Simulation summary

Q: What does r²SCAN+U give for Ca2Mo3O8 [P-1]?
A: The per-atom electron population of the occupied Mo(4d) states is 3.8, the occupied Mo 4d band center relative to the valence band maximum is -3.85 eV, the per-atom electron population of the occupied O(2p) states is 5.0 and the occupied O 2p band center relative to the valence band maximum is -3.87 eV.

Q: What does r²SCAN give for SrAu3Zn2 [Cmcm]?
A: The hyperbolic window width is 0.00 eV and the average interband contribution to Im(ε) in the 800–2500 nm range is 42.

Q: What does r²SCAN+U give for FeNpO4 [P2_1/c]?
A: The per-atom electron population of the occupied O(2p) states is 4.6 and the occupied O 2p band center relative to the valence band maximum is -3.81 eV.

Task: estimate the r²SCAN with spin–orbit coupling result for BeMoN2 [P63mc].
Answer: r2SCAN gap with SOC 0.95 eV

Task: estimate the r²SCAN+U+rVV10 result for Cs3Cr2I9 [P6_3/mmc].
Answer: me* 2.10 m₀

Task: estimate the r²SCAN+U+rVV10 result for K3Na3MnCl8 [R-3m].
Answer: Mn magnetic moment 4.53 Bohr magnetons

Task: estimate the r²SCAN+rVV10 shifted to the HSE06 gap result for Gd2ICl5 [Pm].
Answer: absorption threshold for vertical transitions at α = 1 μm⁻¹ 3.87 eV, computed optical absorption onset relative to Eg 0.12 eV, absorption threshold for vertical transitions at α = 10 μm⁻¹ 5.20 eV, direct absorption coefficient at 589 nm 0.00 per μm and theoretical maximum power conversion efficiency of a 0.5 μm thick solar cell from direct absorption 0.1 %

Task: estimate the r²SCAN result for Ca2ScSbO6 [P2_1/m].
Answer: nearest-neighbour bond length d(Sb–O) 1.96 angstrom, nearest-neighbour bond length d(Sc–O) 2.04 angstrom and nearest-neighbour bond length d(Ca–O) 2.29 angstrom

Task: estimate the r²SCAN result for Ac3Ga5SnO14 [P321].
Answer: volume 14 Å³/atom

Task: estimate the r²SCAN result for ScNiRhZn [F-43m].
Answer: computed band gap 0.0 eV

Q: What does r²SCAN with spin–orbit coupling give for PtTeCl2 [P-1]?
A: The VB spin splitting is 0.00 meV, the linear spin-splitting coefficient for holes is 0.00 eV Å, the conduction-band spin splitting Δc is 0.00 meV and the conduction-band spin-splitting coefficient α is 0.00 eV Å.

Task: estimate the r²SCAN+rVV10 shifted to the HSE06 gap result for BaCaCdAs2 [Cmc21].
Answer: n∞ 3.07, ion-clamped dielectric constant 9.41, refractive index at 589 nm 3.81, double refraction at long wavelengths 0.122, birefringence Δn at 589 nm 0.550 and absorption threshold for vertical transitions at α = 1 μm⁻¹ 1.49 eV

Task: estimate the HSE result for Pd6Au3Sb [P2_1/m].
Answer: computed band gap with SOC 0.00 eV

Q: What does r²SCAN give for Sc2TiNiCu2Al3 [Amm2] (remark: metallic, and in good metals electrons carry most of the heat)?
A: The Pugh ratio (K/G) is 2.20, the longitudinal wave speed cL is 6.28 km/s, the shear wave velocity is 3.34 km/s, the Debye sound velocity vD is 3.73 km/s, the Debye temperature θD is 445 K and the minimum lattice thermal conductivity κ_min is 1.2 W/(m·K).

Q: What does r²SCAN+rVV10 give for VSe4Br [C2/c]?
A: The me* is 2.00 m₀.

Q: What does r²SCAN give for La3NiAl3Ge2 [P-62m]?
A: The per-atom electron population of the occupied Al(3p) states is 2.1, the occupied Al 3p band center relative to the Fermi level is -2.88 eV, the per-atom electron population of the occupied Ge(4s) states is 1.3, the occupied Ge 4s band center relative to the Fermi level is -8.33 eV, the per-atom electron population of the occupied Ge(4p) states is 2.8 and the occupied Ge 4p band center relative to the Fermi level is -2.23 eV.

Task: estimate the r²SCAN result for Ti4Ir2Pd3 [C2/m].
Answer: bulk modulus 190 GPa

Q: What does r²SCAN with spin–orbit coupling give for Cs3KTh2S6 [C2/m]?
A: The VB spin splitting is 0.00 meV, the linear spin-splitting coefficient for holes is 0.00 eV Å, the conduction-band spin splitting Δc is 0.00 meV and the conduction-band spin-splitting coefficient α is 0.00 eV Å.

Task: estimate the r²SCAN+U+rVV10 result for RbTl3Mn2Cl9 [P-3m1].
Answer: unsigned on-site spin magnetic moment (Mn, w/ SOC) 4.13 Bohr magnetons and net μ_spin (SOC) 9.00 μB per formula unit

Task: estimate the r²SCAN result for CeCr4Al8 [I4/mmm].
Answer: partial DOS of Ce 5d states at EF per eV and Ce atom 0.36, partial DOS of Ce 4f states at EF per eV and Ce atom 1.27, partial DOS of Cr 3d states at EF per eV and Cr atom 0.36 and partial DOS of Al 3p states at EF per eV and Al atom 0.13

Task: estimate the r²SCAN+rVV10 result for C21H12OS2 [P2/c].
Answer: energy separation ΔE to the next valence band 0.22 eV

Q: What does r²SCAN give for CaMnOSe [Pca2_1]?
A: The electron effective mass me* along the b direction is 0.34 m₀, the effective mass of electrons along the crystallographic c axis is 0.49 m₀ and the effective mass of electrons along the crystallographic a axis is 0.51 m₀.

Task: estimate the r²SCAN+rVV10 result for Rb5P4 [C2/m].
Answer: energy above the convex hull 0.0 meV atom⁻¹, energy of cohesion 2.56 eV/atom and ρ 3.25 g/cm³

Q: What does r²SCAN give for Mg2Zn3Ga3 [Pmmm]?
A: The per-atom electron population of the occupied Zn(3d) states is 10, the occupied Zn 3d band center relative to the Fermi level is -7.76 eV, the per-atom electron population of the occupied Ga(4s) states is 1.5, the occupied Ga 4s band center relative to the Fermi level is -6.19 eV, the per-atom electron population of the occupied Ga(4p) states is 2.9 and the occupied Ga 4p band center relative to the Fermi level is -3.61 eV.